Calculated properties

alpha-quartz silica [P3₂21, No. 154], complex formed by an O-site vacancy and a Sn dopant on a Si site (VO–SnSi), defect charge +1, electron spin 1/2, point symmetry ~C1
functional: HSE06 hybrid DFT
remark: this charge is never the stable one
total spin-up minus spin-down population of the O atoms: 0.36 electrons
total spin-up minus spin-down population of the Si atoms: 0.02 electrons
total spin-up minus spin-down population of the Sn atoms: 0.62 electrons

monoclinic ZrO2 [P21/c], interstitial O next to interstitial O, charge +1, spin 1/2, about C1 symmetry
functional: r2SCAN on HSE06 geometries
total spin-up minus spin-down population of the O atoms: 1.02 electrons
total spin-up minus spin-down population of the Zr atoms: -0.02 electrons

cubic yttria, native O interstitial (Oᵢ), defect charge +1, electron spin 1/2, point symmetry ~C1
functional: r2SCAN on HSE06 geometries
total spin-up minus spin-down population of the O atoms: 1.02 electrons
total spin-up minus spin-down population of the Y atoms: -0.02 electrons

anatase (titanium dioxide), Sn dopant on a Ti site (SnTi), charge state +1, total spin 1/2, approximate point group C2v
functional: DD-PBE0 on HSE06 geometries
total spin-up minus spin-down population of the O atoms: 1.06 electrons
total spin-up minus spin-down population of the Sn atoms: 0.00 electrons
total spin-up minus spin-down population of the Ti atoms: -0.06 electrons

diamond cubic Si [Fd-3m], Zn on Si's site next to interstitial O, charge -1, spin 1/2, about Cs symmetry
functional: r2SCAN on HSE06 geometries
total spin-up minus spin-down population of the O atoms: 0.04 electrons
total spin-up minus spin-down population of the Si atoms: 0.82 electrons
total spin-up minus spin-down population of the Zn atoms: 0.14 electrons

B4 zinc oxide, Pt dopant on a Zn site (PtZn), defect charge +2, total spin 1, approximate point group C3v
functional: PBEsol on HSE06 geometries
remark: the ground state is unsure
total spin-up minus spin-down population of the O atoms: 0.94 electrons
total spin-up minus spin-down population of the Pt atoms: 0.94 electrons
total spin-up minus spin-down population of the Zn atoms: 0.12 electrons